First-principles data

We ran GGA-PBEsol on Al2PtBa (11-20) (R3m) (6.5 Å thick film) (remark: doubtful) and found that its DOS within ~0.2 eV of EF is 0.788 states/eV per atom.
We ran HISS on a Si substitutional on Al (12-fold site) in Al2CuIr (Cmme) (1 of 24 replaced) and found that its DOS within ~0.4 eV of EF is 0.101 states/eV per atom.
When a neutral Mg vacancy in Mg2TiIn3S8 (R-3m) (28-atom cell) is calculated with r²SCAN, the net spin magnetization integrated over the cell is 0.000 μB and the maximum atom-resolved spin moment is 0.000 μB.
We ran HSE on a neutral Cd interstitial in Cd3Hg2Te5 (Cm) (30-atom cell, from the pure elements) and found that its defect formation enthalpy ΔHf is 0.87 eV.
When Ag2Mg4Ca (001) (P42/mnm) (4.5 Å thick film) is calculated with GGA-PBEsol (remark: doubtful), the workfunction is 3.61 eV.
When Pb substituting for In in Ag6InAl (R-3) (1 in 4) is calculated with HISS, the DOS within ~0.4 eV of EF is 0.234 states/eV per atom.
When Zn4AgNi (100) (C2/m) (12.9 Å thick film) is calculated with r²SCAN, the DOS within ~0.2 eV of EF is 0.304 states/eV per atom.
When Zn4LaMg2 (100) (I4/mmm) (10.4 Å thick film) is calculated with optB88-vdW, the workfunction is 3.38 eV.
We ran optB88-vdW on Ir substituting for Pd (site 1 of 3) in Pd4Ni2Ge2Si (Amm2) (1 in 16) and found that its DOS within ~0.4 eV of EF is 0.317 states/eV per atom.
When a B substitutional on Be in Zn3BeSe4 (I-42m) (1 of 4 replaced) is calculated with MACE-MPA-0 (machine-learned potential), the substitution energy E_sub is 2.66 eV.
When AlIn4N5 (010) (Cm) (5.1 Å thick film) is calculated with GGA-PBEsol, the surface energy γ is 1.62 J m⁻².
We ran r²SCAN on InMgSrBa (110) (F-43m) (8.8 Å thick film) and found that its workfunction is 2.87 eV.
When M'-gadolinium orthotantalate is calculated with PBE0, the calculated width of the largest electronic gap close to EF is 6.488 eV, the calculated energy gap between occupied and unoccupied states is 6.488 eV and the maximum atom-resolved spin moment is 6.940 μB.
We ran PET-OMat-S (machine-learned potential) on a Lu substitutional on Y in SnYSe2O (Cmme) (1 of 6 replaced) (remark: doubtful: it includes the strain energy of another functional's geometry) and found that its substitution energy E_sub is 0.02 eV.
When IrLaGe (P213) is calculated with PET-MAD-S 1.6 (machine-learned potential), the polycrystalline longitudinal sound velocity is 3.457 km s⁻¹, the transverse sound velocity vt of the polycrystalline aggregate is 1.327 km s⁻¹ and the Debye characteristic temperature from elastic data is 157.6 K.
When a (001)-oriented surface of CrBr2 (chromous bromide) (P42/mnm) (7.5 Å thick film) is calculated with vdW-DF2, the ionisation energy is 5.67 eV.
When Cd4Si3GeP4As4 (P1) is calculated with vdW-DF3-opt2 (remark: doubtful: it includes the strain energy of another functional's geometry), the heat of formation is -0.13 eV atom⁻¹.
We ran BEEF-vdW on Al3Ga5N6P2 (Cm) and found that its DOS within ~0.4 eV of EF is 0.034 states/eV per atom.
When the (0001) surface of Au2Zn3 (P-3m1) (10.6 Å film) is calculated with r2SCAN+D3(BJ), the calculated bandgap is 0.00 eV.
We ran HSE on a neutral C vacancy (site 2 of 2) in NbTaC2 (R3m) (28 atoms per supercell, pure elements as reference) (remark: doubtful: it includes the strain energy of another functional's geometry) and found that its defect formation enthalpy ΔHf is 2.42 eV.
When a Sn substitutional on Al (11-fold site) in Al3Pt2 (P-3m1) (1 of 27 replaced) is calculated with rev-vdW-DF2 (remark: doubtful: it includes the strain energy of another functional's geometry), the substitution energy E_sub is 1.34 eV.
When GaFeZr4 (110) (P4/mcc) (9.1 Å thick film) is calculated with HISS (remark: doubtful: it includes the strain energy of another functional's geometry), the surface energy γ is 1.54 J m⁻².
When a F substitutional on B in VB2 (vanadium diboride) (P-3m1) (1 of 36 replaced) is calculated with DFT-LDA (remark: doubtful: it includes the strain energy of another functional's geometry), the substitution energy E_sub is 2.87 eV.
We ran GGA-PBEsol on Nb2TaHfC4 (R3m) and found that its min. optical phonon freq. at Γ (imag. as negative) is 109.3 cm⁻¹.